Simulation summary

We ran hybrid DFT (HSE06) on the Zn_{La} defect in hexagonal La2O3 (charge -2, spin 1/2, about Cs symmetry, nucleus: La with 7 O at 2.38 to 2.74 Å, 5.51 Å from the atom with the most spin, mean of 2 alike) (remark: this charge is never the stable one) and found that its net spin on the atom (in its Voronoi cell) is 0.004 electrons, its net d spin on the atom (in its PAW sphere) is 0.002 electrons and its net f spin on the atom (in its PAW sphere) is 0.001 electrons.
We ran LAK on r2SCAN geometries on an O atom (bonded to 2 Ga and 1 Zn; 2.75 Å from the defect) at interstitial H (charge -1; as H on metal; nearest metals In at 1.7 Å, Ga at 2.6 Å, In at 2.7 Å, Ga at 2.8 Å and Zn at 2.8 Å) in amorphous mixed oxide of indium, gallium and zinc in the atomic proportions 1:4:1 (remark: such values missed their lab check; a learned potential made the glass; usually not the lowest form at this charge) and found that its quadrupole coupling C_Q of ¹⁷O is 5.05 MHz.
We ran rev-vdW-DF2 on the reaction Cu(hfac)(cod)* → Cu(cyclo[CCH2CH2CHCHCH2CH2CH])(hfac)* + H* on Al-terminated θ-CuAl2(001) precovered with 13.7 H per nm² (1.83 nm² cell, cod: 1,5-cyclooctadiene, hfac: hexafluoroacetylacetonate) (remark: this method missed its lab check on clean surfaces' barriers; the barrier may be too high, as the path starts above the reactants' lowest state; the surface itself rearranges; the layer rearranges into a higher form than its reference, and a lower one may exist; may include a further rebuilding of the surface; a lower path, on which other bonds change too, may exist; any barrier to entering the layer is left out) and found that its energy of the transition state relative to the gas-phase reactant is -0.38 eV.
When an O atom (in C2H5O; bonded to C, and to Y of the surface; accepting 2 H bonds from O) of reacted EtOH (split into C2H5O (on Y) and H (on O)) on hydroxylated bixbyite Y2O3(111) substrate with 3.1 × 10¹⁴ bridging OH groups/cm² (adsorbed at a surface density of 0.52 × 10¹⁴ per cm²) is calculated with HSE06 ΔSCF on r2SCAN+rVV10 geometries (remark: its lab check passed, but had no case like this; other products may be lower), the core-level O 1s binding energy (from the vacuum level of the adsorbate-free surface, calibrated to one measured line) is 534.03 eV and the core-level O 1s binding-energy shift (relative to the substrate's own line) is 1.22 eV.
When non-polar orthorhombic (Pbcn) HfO2 with Ba on 3.12% of the cation sites and W on 3.12% of the cation sites (stress-free, one quasi-random Hf30BaWO64 cell) is calculated with r2SCAN+rVV10, the effective coordination number of O is 2.8 and the mean bond length of O is 2.073 Å.
We ran rev-vdW-DF2 on *HCOOH → *CHOH + *O on CO*-precovered Ru(10-15), 8.9 CO* nm⁻² (slab area 1.35 × 10⁻¹⁴ cm² per cell) (remark: not checked against measurements; the layer rearranges into a higher form than its reference, and a lower one may exist; the search may have missed a lower arrangement of the layer) and found that its reaction energy (each species adsorbed separately) is 0.35 eV.
We ran RPBE on r2SCAN geometries on one impact of a neutral 35 eV Ar atom on initially bare Cu(111) after adding 9.1 Cl per nm² (normal-incidence trajectory aimed 0.1 Å off the centre of the widest gap between topmost atoms, 0.09 Å from Cu 0.5 Å below the top and 1.39 Å from Cu 2.5 Å below the top, slab at 0 K) (remark: not checked against measurements; the adsorbed layer starts crowded, so much of this may come from its strain's release; collision chains can meet their periodic images in this cell; one trajectory, not a mean) and found that its lasting energy change (of the relaxed slab and whatever left it, at rest, over the untouched slab and the free projectile) is 1.06 eV.
When a free-standing 1.64 nm diameter [100] nanowire of CoSi2 (space group Fm-3m) (90 atoms per repeat, as Co30Si60, 300 K, current along the wire) is calculated with DFT (r2SCAN) (remark: not checked against measurements; partly reconstructed from the ideal cut), the ballistic conductance (Fermi level shifted by +0.2 eV) is 6.27 G₀.
When the Tc_{Ti} defect in rutile TiO2 (charge -1, spin 1, about D2h symmetry, nucleus: Ti with 6 O at 1.86 to 2.05 Å, 2.84 Å from the atom with the most spin, mean of 2 alike) is calculated with DD-PBE0 on HSE06 geometries (remark: not checked against measurements), the quadrupole coupling eQVzz/h of ⁴⁷Ti is 17.2 MHz.
When Mo substituting for Al near the interface of amorphous Al2O3 on single-layer MoS2 (a-Al2O3 side, 5.0 Å from interface 1, site with 4 O nearest neighbors) is calculated with r2SCAN+rVV10 (remark: one site in one model; includes a wider rearrangement of the stack; not converged with the cell's size; the same calculation in HSE06 missed its lab check), the transition level above valence band of monolayer MoS2 (+2/+1) is 1.15 eV.
When Al on Ga's site next to Be on Ga's site in wurtzite GaN (space group P63mc) (charge 0, spin 1/2, about Cs symmetry) is calculated with DD-PBE0 on HSE06 geometries, the net spin on all the Al atoms is 0.00 electrons, the net spin on all the Be atoms is 0.01 electrons, the net spin on all the Ga atoms is -0.01 electrons and the net spin on all the N atoms is 1.00 electrons.
When the reaction RhCp(CO)2* + O* → Rh(CO)2* + cyclo[CH(O)CHCHCHCH]* on Rh(211) is calculated with RPBE//rev-vdW-DF2 (remark: a bond is so stretched that an adsorbate may be little more than its pieces; the barrier may be far too high, as the path may not begin at the reactant's lowest pose), the activation barrier from the separately adsorbed reactants is 1.95 eV.
We ran rev-vdW-DF2 on Ta(CH3O)5(NH2)* on the N-terminated ε-TaN(10-11) surface (remark: some starts fell apart, so it may be short-lived) and found that its net Bader charge on the adsorbate is -1.04 e, its work function change on adsorption (one adsorbate per 1.96 nm²) is -0.99 eV and its highest harmonic wavenumber of the adsorbate is 3445 cm-1.
When an O atom (of a hydroxyl; neighbours Ga at 1.91 Å (which has 5 O), In at 2.16 Å (6 O); H at 0.979 Å; 0.98 Å from the defect) at interstitial H (charge +1; as a hydroxyl; nearest metals Ga at 2.4 Å, Ga at 2.7 Å, In at 2.7 Å, Zn at 2.8 Å and Ga at 2.9 Å) in amorphous mixed oxide of indium, gallium and zinc in the atomic proportions 2:3:1 is calculated with r2SCAN with a full core hole (remark: such values missed their lab check; a learned potential made the glass), the shift of the onset of the O K-edge absorption (relative to the same atom without the defect) is 2.09 eV and the shift of the centroid of the O K-edge absorption (relative to the same atom without the defect) is 0.86 eV.
We ran DD-PBE0 on HSE06 geometries on the Cr_{Al} defect in wurtzite AlN (charge +1, spin 1, about C3v symmetry, nucleus: Cr with 4 N at 1.86 to 1.89 Å, part of the defect and with the most spin) (remark: not checked against measurements) and found that its quadrupole coupling eQVzz/h of ⁵³Cr is -0.33 MHz.
When interstitial hydrogen in amorphous aluminum tin zinc oxide (Al:Sn:Zn = 1:2:4) is calculated with HISS (remark: a learned potential made the glass; not checked against measurements), the standard deviation over sites of the lowest single-hop barrier (charge +1, the proton moves to another O) is 0.29 eV.